DFT results

When the La-Pd-In compound LaPdIn [P-62m, hexagonal] is calculated with DFT-PBE, the density is 8.121 g/cm³, the mean distance to the nearest neighbour is 2.982 Å, the lattice constant a is 7.751 Å, the lattice constant c is 4.246 Å and the mean distance from the Pd site to its 9 nearest neighbours is 3.055 Å. Experiment gives it a = 7.729, c = 4.135 Å (Fe2P type).